DFT results

According to rev-vdW-DF2, an ordered monolayer of the amine C12H27N (R-NH2 → RNH2*, R = dodecyl) on bare monoclinic WO$_3$(001) substrate (1.84 molecules per nm², 1 per cell) (remark: this kind of calculation missed its lab check) has a z$_{max}$(molecules) − z$_{max}$(uncoated surface), excluding H atoms of 5.5 Å.

At the DFT (PBEsol) level, wurtzite AlN co-doped with Zn (8.33% of cation sites) and Si (8.33% of cation sites) ((0001) film at -3% biaxial strain, one quasi-random Al40Zn4Si4N48 cell, uniform polarization reversal through the layered hexagonal structure) (remark: the same calculation in r2SCAN+rVV10 missed its lab check; real films switch at far lower fields) shows an ideal coercive field from the steepest point of the switching energy profile, forward of 51.4 MV/cm and a backward-switching intrinsic E$_c$, from the steepest gradient of the energy–polarization path of 52.3 MV/cm.

At the DFT (r2SCAN) level, the (11-20) twin boundary in WC-type TaN shows a radius of the largest empty sphere, measured to the nearest atom center of 1.94 Å.

According to r2SCAN+rVV10 on rescaled rev-vdW-DF2 geometries, substitutional I at a site 4.6 Å below the Ru(10$\bar{1}$0) surface (remark: the same calculation in rev-vdW-DF2 missed its lab check on pure metals) has a substitution energy of I for Ru (I referenced to gas-phase HI minus ½ H$_2$, Ru to solid Ru) of 3.96 eV.